Calculated properties

According to HSE06, monoclinic TaCa7Si2N9 [P21/m] has a calculated band gap Eg of 3.30 eV.
At the HSE06 level, Sr2CuTiSe5 [Cmc21] shows a calculated band gap Eg of 0.00 eV.
At the HSE06 level, orthorhombic hafnium platinum silicide (Hf3Pt2Si3) [Cmcm] shows a calculated band gap Eg of 0.00 eV.
According to r2SCAN, monoclinic intermetallic Sc2RuSn2 [C2/m] has a calculated band gap Eg of 0.00 eV.
At the HSE06 level, Mg2TaPt3Sb3 [Cc] shows a calculated band gap Eg of 0.44 eV.
At the HSE06 level, monoclinic neodymium magnesium ruthenium oxide (Nd2MgRuO6) [P21/c] (remark: 4f levels left out) shows a calculated band gap Eg of 1.85 eV.
At the r2SCAN level, tetragonal intermetallic BaAgIn3 [I4mm] shows a calculated band gap Eg of 0.00 eV.
At the HSE06 level, monoclinic CdFeS2O8 [C2/m] shows a calculated band gap Eg of 3.73 eV.